Calculated properties

At the hybrid DFT (HSE06) level, Cs2ThF6 (cesium thorium fluoride) [P-3m1] shows a computed band gap of 8.4 eV.

According to r2SCAN+rVV10, CrSn2TaO6 (chromium tin tantalum oxide) [R3] has a computed band gap of 1.8 eV.

At the DFT (r2SCAN) level, KNaSiF6 [P42/mmc] shows a computed band gap of 8.3 eV.

According to hybrid DFT (HSE06), Ca5Al2As2S5 [P3m1] has a computed band gap of 2.0 eV.

At the hybrid DFT (HSE06) level, cesium thorate (Cs2ThO3) [P6_3/mcm] shows a computed band gap of 3.7 eV.

According to G0W0 with spin-orbit coupling, tin(II) bromide (SnBr2) [Pnma] has a computed band gap of 4.0 eV. When it is measured, the band gap is 3.4 eV.

According to r2SCAN+rVV10, ThNbSCl7 [P-1] has a computed band gap of 2.1 eV.

At the hybrid DFT (HSE06) level, NaTl2GaF6 (sodium thallium gallium fluoride) [Fm-3m] shows a computed band gap of 5.5 eV.

At the DFT (r2SCAN) level, BaCa(SO4)2 [P-3m1] shows a computed band gap of 6.0 eV.

According to DFT (r2SCAN), lead sesquioxide (Pb2O3) [P6_322] has a computed band gap of 2.1 eV.

According to HSE06+D3, Hg4CdO5 (mercury cadmium oxide) [C2] has a computed band gap of 2.4 eV.

At the DFT (r2SCAN) level, ZrCoGaAl4 [I4mm] shows a computed band gap of 0.0 eV.

According to DFT (r2SCAN), NaSr2MnH6 (sodium strontium manganese hydride) [Fm-3m] has a computed band gap of 1.5 eV.

At the DFT (r2SCAN) level, iron diboride (FeB2) [Pnma] (NSP calculation) shows a computed band gap of 0.0 eV.

According to r2SCAN0, LiBeCl3 (lithium beryllium chloride) [Cc] has a computed band gap of 8.7 eV.

At the DFT (r2SCAN) level, YCrOTe2 [C2/m] shows a computed band gap of 0.0 eV.

At the hybrid DFT (HSE06) level, Na4RhH5 [I4] shows a computed band gap of 0.0 eV.

At the r2SCAN+rVV10 level, Ba2SrTe4 (barium strontium telluride) [C2/m] shows a computed band gap of 1.1 eV.

According to DFT (r2SCAN), LiTiPtIn intermetallic [F-43m] has a computed band gap of 1.1 eV.

At the rev-vdW-DF2 level, copper(II) bromide (CuBr2) [I-4] shows a computed band gap of 0.2 eV.

According to DFT (r2SCAN), Cs2NaCrI6 [P-3m1] has a computed band gap of 1.5 eV.

According to r2SCANh, LiZnAlAs2 (lithium zinc aluminum arsenide) [Fdd2] has a computed band gap of 1.9 eV.

At the r2SCANh level, rubidium niobate (RbNbO3) [P4mm] shows a computed band gap of 2.9 eV.

At the DFT-PBE level, UAu2Cd2 intermetallic [I4/mmm] shows a computed band gap of 0.0 eV.